formula, system, functional, remark, IP_vert [eV], adiabatic ionisation energy [eV], adiabatic electron affinity [eV], VDE of the anion [eV]
gaseous GeMe3(SiCl3), name: trimethyl(trichlorosilyl)germane, B2GP-PLYP-D3(BJ)//ωB97X-D3(BJ), not checked against measurements, 9.58, 8.75, 0.45, 2.59